* non-crystalline In-Zn oxide of metal composition In:Zn = 5:1, In atom (bonded to 6 O; 3.92 Å from the defect) at interstitial H (charge -1; as H on metal; nearest metals In at 1.8 Å, In at 2.1 Å, In at 2.8 Å, In at 3.1 Å and In at 3.2 Å): r2SCAN (remark: such values missed their lab check, which had only other elements; a learned potential made the glass; usually not the lowest form at this charge; the sign means little, as η is near 1) quadrupole coupling C_Q of ¹¹⁵In -206 MHz, field-gradient asymmetry η 0.97
* rutile germanium dioxide, mercury dopant on a germanium site, charge -1, spin 1/2, about D2h symmetry, nucleus: O with 3 Ge at 1.87 to 1.90 Å, 4.46 Å from the atom with the most spin, mean of 8 alike: HSE06 isotropic ¹⁷O hyperfine coupling a -1.92 MHz, axial ¹⁷O hyperfine coupling b (A∥ = a + 2b) -1.49 MHz, quadrupole coupling eQVzz/h of ¹⁷O 8.06 MHz, field-gradient asymmetry η 0.14, net spin on the atom (in its Voronoi cell) 0.007 electrons, net p spin on the atom (in its PAW sphere) 0.006 electrons
* TiO2 (rutile, 12 f.u.) with B-for-Ti substitution (×3) and interstitial B (×1), most stable configuration found, cell and ions fully relaxed, P1 symmetry, ideal rutile axes (a ≤ b): LDA (remark: not checked against measurements; the rutile cell is partly reconstructed; the rutile cell can't hold a distortion that may lower it; undoped rutile TiO2 comes out much too soft; includes local shifts around the defects) mean polar displacement of Ti along a 0.014 Å, mean polar displacement of Ti along b 0.001 Å, mean polar displacement of Ti along c 0.029 Å
* first transition state in the aqueous cleavage of the Si-H bond of SiH(GeH3)2-H (a cluster model of SiGe) by water (helped by NH3), 3 further explicit waters, etchant at 1 mol/L, associative path; at this point: Si-O forms and H transfer: ωB97M-V/SMD//B3LYP-D4 Si-H Wiberg bond order (bond to the leaving group) 0.93, intrinsic atomic orbital charge on the central Si 0.39 e, intrinsic atomic orbital charge on the leaving H -0.14 e, Si-O Wiberg bond order (forming bond) 0.19
* InGaZnO4:Sn (R3m) at a doping concentration of 7.7×10²⁰ cm⁻³ (6.25% of Zn replaced), gallium and zinc occupying different crystal layers, neutral dopant superlattice, r2SCAN cell parameters of the undoped host, SOC excluded: LAK on r2SCAN geometries (remark: the same calculation in HSE06 missed its lab check) optical effective mass along c (undoped host with as many electrons in rigid bands) 0.604 m_e, optical effective mass perpendicular to c (undoped host with as many electrons in rigid bands) 0.456 m_e
* amorphous GeSe, reaction Ge-Ge + H2S → Ge-SH + H-Ge of one molecule with one Ge-Ge bond, at one 2.59 Å bond picked for a low transition state, with the attacked Ge bonded to 3 Se and 1 Ge, and the leaving Ge to 2 Se and 2 Ge at angles of 95°, 100° and 168° to the bond: r2SCAN+rVV10 (remark: a learned potential made the glass) zero-point correction to the energy of the molecule beside the bond before it reacts (relative to the free gas and the empty glass) 0.07 eV
* TaF5* + Al* → TaF4* + AlF* on Al-terminated Al3Ta(110) with an Al precoverage of 17.2 per nm², supercell area of 1.4 nm²: harmonic transition-state theory on r2SCAN+rVV10//rev-vdW-DF2 (remark: the same calculation in rev-vdW-DF2 missed its lab check on clean surfaces' barriers; the barrier may be too low, as DFT didn't follow the whole path; a lower minimum lies just before the saddle; DFT didn't follow the whole path; may be too fast, as any rise to the separated fragments isn't counted) log10 of the forward rate constant in s⁻¹ (200 °C, per site at unit coverages) 7.5, log10 of the forward rate constant in s⁻¹ (300 °C, per site at unit coverages) 8.3, log10 of the forward rate constant in s⁻¹ (400 °C, per site at unit coverages) 8.8
* amorphous 3:1:2 indium-gallium-zinc oxide, O atom (bonded to 2 In, 1 Ga and 1 Zn; 2.76 Å from the defect) at an O vacancy with one H 2.8 Å away (charge -1; as H on metal; the missing O was bonded to 1 In, 1 Ga and 2 Zn; the metals nearest to the vacant site are Ga at 1.5 Å, In at 1.8 Å, Zn at 2.7 Å, Zn at 2.9 Å and Zn at 3.0 Å): r2SCAN (remark: such values missed their lab check; a learned potential made the glass; it may ionize in a larger cell; metals trap two of the electrons, and in HSE06 such forms are almost never as stable as charge +1) quadrupole coupling C_Q of ¹⁷O 3.20 MHz, field-gradient asymmetry η 0.29
* (101) facet of SiO2 in the α-cristobalite phase capped with 4.9 F per nm², surface F atom (bonded to C of the adsorbate; 0.3 Å above the adsorbate-free surface's top heavy atom) beside reacted CF2 (turned into CF3 (with F from the slab, on Si)), surface coverage 0.61 nm⁻²: r2SCAN+rVV10 (remark: other products may be lower) bond length F-C (to the adsorbate) 1.36 Å
* MgO (Fm-3m), Zr on Mg's site, charge 0, spin 1, about D4h symmetry, nucleus: O with 5 Mg at 1.98 to 2.12 Å and 1 Zr at 2.28 Å, 2.28 Å from the atom with the most spin, mean of 2 alike: r2SCAN on HSE06 geometries (remark: in a test radical the isotropic part was over 25% off the all-electron value) isotropic ¹⁷O hyperfine coupling a -5.40 MHz, axial ¹⁷O hyperfine coupling b (A∥ = a + 2b) 3.07 MHz
* ZnInGaO4 (indium gallium zinc oxide) (R3m), sodium dopant on an indium site, ordered supercell, charge state 0, 1E+20 defects/cc, isotropic average: PBEsol (partly with r2SCAN force constants) + T-matrix and Boltzmann transport (remark: the same calculation in r2SCAN missed its lab check; the real, disordered material conducts heat much less well; probably a little high, from the phonon mesh) reduction of the lattice thermal conductivity at 300 K 34 %, added thermal resistivity at 300 K 22 m K/kW
* amorphous In-Ga oxide (In:Ga = 1:1), O atom (bonded to 1 In and 2 Ga; 3.93 Å from the defect) at an O vacancy holding one H (charge +1; as H on metal; the missing O was bonded to 1 In and 2 Ga; nearest metals Ga at 1.9 Å, In at 2.2 Å, Ga at 2.4 Å, Ga at 2.9 Å and Ga at 3.5 Å): HSE06 on r2SCAN geometries (remark: such values missed their lab check; a learned potential made the glass) quadrupole coupling C_Q of ¹⁷O 5.82 MHz
* tetragonal (P42/nmc) Hf0.5Zr0.5O2 with Se on 3.12% of the anion sites, stress-free, Hf16Zr16O62Se2 SQS supercell, one configuration: LDA (remark: the same calculation in r2SCAN+rVV10 missed its lab check; the tetragonal cell is distorted, and is tetragonal only on average) energy relative to the polar Pca21 phase 28.0 meV per formula unit
* O adatom on Si-terminated NbSi2(10-12) at an O precoverage of 11.7 nm⁻², supercell area of 1.53 nm²: optB88-vdW//rev-vdW-DF2 (remark: the same calculation in rev-vdW-DF2 missed its lab check on clean surfaces; the surface itself rearranges; the layer has a lower arrangement that the search missed; may include a further rebuilding of the surface) formation energy (against H2O(g) and H2(g)) -1.71 eV, change in adsorption energy from the clean surface (positive if weaker) -0.09 eV
* SrO-terminated (001) face of tetragonal SrTiO3, bare to begin with, after each of 5.0 O per nm² is replaced by 2 Cl, 1.21 nm² supercell: r2SCAN+rVV10 (remark: a rebuilt layer, which a real surface needn't reach) number of broken back bonds in the cell 14
* interstitial O near the interface of SiO2 on 4H-SiC(11-20), 0.6 Å into the amorphous SiO2 from interface 1, bonded to 2 Si at charge +2, bonded to 2 Si at charge -2: TASK (remark: one site in one model; a metastable level in HSE06; the defect moves or rebonds away from this site; the same calculation in HSE06 missed its lab check) transition level above valence band of 4H-SiC (+2/+1) 0.98 eV, transition level above valence band of 4H-SiC (+1/0) 0.39 eV
* Ge(100)-(2×1), with one Br on each dimer atom, etch step (*Ge)2(*GeBr)GeBr + HF(g) → (*Ge)2(*GeBr)GeF + HBr(g) (HF replacing Br), 1.28 nm² cell: HSE06-D3(BJ)//r2SCAN+rVV10 (remark: its k-points omit Γ, so the gap may be too wide) calculated gap of the thin slab with its surface states (before the step) 1.63 eV, highest occupied level of the slab (before the step, relative to vacuum) -6.29 eV, lowest unoccupied level of the slab (before the step, relative to vacuum) -4.66 eV, calculated gap of the thin slab with its surface states (at the transition state) 1.53 eV, calculated gap of the thin slab with its surface states (after the step, with any gaseous product gone) 1.65 eV, highest occupied level of the slab (after the step, with any gaseous product gone, relative to vacuum) -6.40 eV
* Al/W co-substituted Pca2₁ Hf0.5Zr0.5O2 (Al on 6.25% of cation sites, W on 3.12% of cation sites), 0 GPa, one Zr15Hf14Al2WO64 quasirandom supercell, spatially uniform +P to −P switching, cross-plane oxygen motion through Pbcm: LDA (remark: not checked against measurements) switching barrier 144.9 meV per formula unit, energy of the reversed state relative to the start, with the dopants left in place 11.0 meV per formula unit, spontaneous polarization (half the charge switched along c) 72.9 μC/cm²
* aqueous [Ge(C4H4O5)(OH)3]⁻, trigonal bipyramidal, singlet, ligand bound by 1 alcohol O and 1 carboxyl O, protonated at carboxyl O; ligand, in any protonation state: L-malate: ωB97M-V/SMD//B3LYP-D4 with 12 explicit outer waters total intrinsic atomic orbital charge on the outer waters -0.18 e
* Ta (tantalum) (Im-3m), random distribution of Mg on the Ta sublattice, defect-to-lattice-site ratio 6.0:100: r2SCAN on PBEsol geometries density of states at the Fermi level 1.1 states/(eV atom)
* C (Fd-3m), S on C's site next to Si on C's site, charge -1, spin 1/2, about Cs symmetry, nucleus: S with 3 C at 1.72 to 1.97 Å and 1 Si at 1.93 Å, part of the defect, 1.97 Å from the atom with the most spin: HSE06 (remark: the isotropic part lacks core polarization) principal ³³S hyperfine value (smallest in size) 129 MHz, principal ³³S hyperfine value (middle in size) 131 MHz, principal ³³S hyperfine value (largest in size) 203 MHz
* alpha-alumina (R-3c), calcium dopant on an aluminum site, charge +1, spin 1, about C1 symmetry, nucleus: Al with 6 O at 1.80 to 2.16 Å, 2.16 Å from the atom with the most spin: PBEsol on HSE06 geometries (remark: the isotropic part lacks core polarization) isotropic ²⁷Al hyperfine coupling a -7.09 MHz, axial ²⁷Al hyperfine coupling b (A∥ = a + 2b) 0.10 MHz
* Ru (ruthenium) (P6_3/mmc), Mg_Ru-C_i pair, 96-site cell, d_pair = 2.11 Å, 4 host neighbors in common, CN(C–Ru) = 5: r2SCAN shortest C-Ru distance 1.95 Å
* non-crystalline In-Zn oxide of metal composition In:Zn = 1:3, Zn atom (bonded to 4 O; 2.50 Å from the defect) at interstitial H (charge +1; as a hydroxyl; nearest metals Zn at 2.2 Å, Zn at 2.5 Å, In at 2.7 Å, In at 2.8 Å and Zn at 2.8 Å): HSE06 on r2SCAN geometries (remark: such values missed their lab check; a learned potential made the glass) quadrupole coupling C_Q of ⁶⁷Zn 19.7 MHz
* HF attack on a GeH2(SiH3)-OH cluster representing SiGe with Ge–O bond rupture in aqueous medium, 3 additional explicit water molecules, 1 M etchant, associative mechanism: ωB97M-V/C-PCM//B3LYP-D4 (remark: this method missed its lab check) log10 of the Eyring rate per bond in s⁻¹ (25 °C, 1 mol/L of etchant) 0.9
* HfF4(100), reaction Hf* + 4 F* + 3 Hdmae(g) → Hf vacancy + HfF(dmae)3(g) + 3 HF(g) (dmae = 2-dimethylaminoethoxide) at a top Hf atom (originally bonded to 6 F), 1.52 nm² supercell: HSE06-D3(BJ)//r2SCAN+rVV10 (remark: r2SCAN+rVV10 missed its lab check on which materials etch) overall reaction energy per atom removed 3.24 eV
* OH/H-terminated AlN(10-10) (one OH on each surface Al, one H on each surface N), band of the bend of OH bonded to Al (mixed with the Al-O stretch of OH bonded to Al; the higher in wavenumber of 2 such; one mode per cell) at the reacting site after the step O-H* + MoO2Cl2 → O-MoO2Cl* + HCl, 0.9 nm² surface cell: r2SCAN+rVV10 (remark: the product may have lower forms) harmonic wavenumber 812 cm-1
* gaseous CoCp(CO)(thf)⁺, doublet, cation of: carbonyl(cyclopentadienyl)(tetrahydrofuran)cobalt: r2SCAN-D4//ωB97X-D3(BJ) electronic energy of the quartet relative to the doublet 0.91 eV
* gas-phase dissociative ionization e⁻ + GeCl2(OEt) → GeCl(OEt)⁺ + Cl + 2 e⁻: CCSD(T)//ωB97X-D3(BJ) (remark: not checked against measurements) thermochemical threshold energy at 0 K 11.37 eV
* non-crystalline In-Ga oxide of metal composition In:Ga = 1:2, H atom (of a hydroxyl; nearest O at 0.973 and 2.21 Å; its O has Ga at 1.95 Å (which has 5 O), Ga at 2.06 Å (5 O), In at 2.39 Å (6 O)) at interstitial H (charge +1; as a hydroxyl; nearest metals Ga at 2.3 Å, Ga at 2.4 Å, In at 2.8 Å, Ga at 3.0 Å and Ga at 3.0 Å): LAK on r2SCAN geometries (remark: such values missed their lab check, which had only other elements; a learned potential made the glass) quadrupole coupling C_Q of ²H 0.276 MHz, field-gradient asymmetry η 0.08
* amorphous 1:2:1 indium-gallium-zinc oxide, O atom (bonded to 3 Ga; 2.70 Å from the defect) at an O vacancy (charge +2; the missing O was bonded to 1 In and 2 Ga; nearest metals Ga at 2.1 Å, Ga at 2.3 Å, In at 3.2 Å, In at 3.4 Å and Ga at 3.5 Å): HSE06 on r2SCAN geometries (remark: such values missed their lab check; a learned potential made the glass; the structure isn't a minimum in HSE06; includes a lasting rearrangement of the glass; the sign means little, as η is near 1) quadrupole coupling C_Q of ¹⁷O -4.64 MHz
* non-crystalline In-Ga oxide of metal composition In:Ga = 2:1, O atom (bonded to 3 In and 1 Ga; 2.49 Å from the defect) at an O vacancy with one H 4.3 Å away (charge -1; as H on metal; the missing O was bonded to 2 In and 1 Ga; the metals nearest to the vacant site are In at 1.8 Å, In at 2.0 Å, In at 2.2 Å, In at 2.3 Å and In at 3.8 Å): HSE06 on r2SCAN geometries (remark: such values missed their lab check; a learned potential made the glass; it may ionize in a larger cell; metals trap two of the electrons, and in HSE06 such forms are almost never as stable as charge +1; the sign means little, as η is near 1) quadrupole coupling C_Q of ¹⁷O 1.08 MHz